Computed values

| crystal | symmetry | system | theory | remark | net μ_spin per cell [Bohr magnetons] | largest single-site spin moment (m_max) [Bohr magnetons] |
|---|---|---|---|---|---|---|
| Na2NiFeF7 (sodium nickel iron fluoride) | No. 74 | Co substitutional on Ni (Co_Ni), 1/4 substitution | r2SCAN | not the ground state | 29 | 4.160 |